Calculated properties

DFT (r2SCAN) gives a Pd-on-Ru substitution in RuRh4Al5 intermetallic (space group P4/mmm, #123) (substituted fraction x = 1/4) a density of states N(E) averaged over approximately EF ± 0.4 eV of 0.215 states/eV per atom.